Calculated properties

Compound & Symmetry & System & Functional & Vacuum work function [eV] \\
\hline
Co$_3$Al$_2$Si & P4/mmm & (110) facet & DFT-r2SCAN & 4.96 \\
Ge$_5$Te$_6$ & R-3m & (0001) facet & DFT-r2SCAN & 4.94 \\